DFT results

Calculations on rhombohedral Ti3Co4Cu in #166 with r2SCAN (remark: 66% if the elements aren't told apart) yield a surface area fraction of the dominant form on the equilibrium crystal shape of 37 %.

Calculations on orthorhombic HfTaMn in #74 with r2SCAN (remark: 43% if the elements aren't told apart) yield a surface area fraction of the dominant form on the equilibrium crystal shape of 22 %.

Calculations on monoclinic Ti4WC5 in #12 with r2SCAN (remark: 100% if the elements aren't told apart) yield a surface area fraction of the dominant form on the equilibrium crystal shape of 67 %.

Calculations on orthorhombic Cu2GeSe3 in Imm2 with r2SCAN (remark: 44% if the elements aren't told apart) yield a surface area fraction of the dominant form on the equilibrium crystal shape of 34 %.

Calculations on LiEu2Mg in P4/mmm with r2SCAN+rVV10 (remark: 39% if the elements aren't told apart) yield a surface area fraction of the dominant form on the equilibrium crystal shape of 23 %.

Calculations on tetragonal NaSn3Se4 in #139 with r2SCAN+rVV10 (remark: 48% if the elements aren't told apart) yield a surface area fraction of the dominant form on the equilibrium crystal shape of 40 %.

Calculations on orthorhombic NbMo in #65 with r2SCAN (remark: 55% if the elements aren't told apart) yield a surface area fraction of the dominant form on the equilibrium crystal shape of 37.2 %.

With r2SCAN+rVV10, we obtain for tetragonal Nd4AsS3 in #139 (remark: 100% if the elements aren't told apart) a surface area fraction of the dominant form on the equilibrium crystal shape of 67 %.

With r2SCAN, we obtain for tetragonal MgHf3N4 in #139 (remark: 92% if the elements aren't told apart) a surface area fraction of the dominant form on the equilibrium crystal shape of 58 %.

Calculations on monoclinic MgZr2N3 in #12 with r2SCAN (remark: 100% if the elements aren't told apart) yield a surface area fraction of the dominant form on the equilibrium crystal shape of 67 %.

Calculations on tetragonal Tm4ZrN5 in #87 with r2SCAN (remark: 100% if the elements aren't told apart) yield a surface area fraction of the dominant form on the equilibrium crystal shape of 66 %.

Calculations on Gd3Pd2 in Pbam with r2SCAN (remark: 23% if the elements aren't told apart) yield a surface area fraction of the dominant form on the equilibrium crystal shape of 17.1 %.